Calculated properties

Task: estimate the DD-PBE0 on r2SCAN geometries result for an interstitial Sn atom in amorphous SiOC with 9% C and no H (charge state q = 0, arithmetic mean over cells) (remark: not checked against measurements; the glass is a bond-switching model; an electronic state is unsure; a lower path may be missing).
Answer: energy barrier to migrate 10 Å from the most stable site 3.46 eV

Task: estimate the PBEsol on r2SCAN geometries result for an interstitial W impurity in carbon-doped silicon oxide (SiCOH) with 2 CH3 per 3 Si (charge state q = +1, arithmetic mean over cells) (remark: not checked against measurements; the glass is a bond-switching model; a saddle is unconfirmed; a lower path may be missing).
Answer: energy barrier to migrate 10 Å from the most stable site 3.11 eV